Computed values

Compound & Symmetry & System & Theory & Result \\
\hline
rock-salt ScBi & Fm-3m & (110) surface, 14.7 Å film & PET-MAD-S 1.6 (machine-learned potential) & surface energy σ 0.99 J/m² \\
AlGa3As2N2 & Fmm2 & - & DFT-PBEsol & enthalpy of formation -0.26 eV per atom \\
Al4 C2 Si1 & - & (11-20)-cut slab, ~7 Å thick, indexed on the ordered crystal's axes, outermost Si replaced by Ge & DFT-PBEsol & E$_{vac}$ − E$_{CBM}$ 3.93 eV \\
hexagonal barium zirconium ruthenium oxide Ba$_3$ZrRu$_2$O$_9$ & P6$_3$/mmc & neutral V$_\text{Ru}$ center, supercell size: 30 atoms & DFT-PBEsol & mean outward relaxation of the nearest neighbours around the defect 0.097 angstrom; maximum displacement of a host atom from its unrelaxed position 0.533 angstrom \\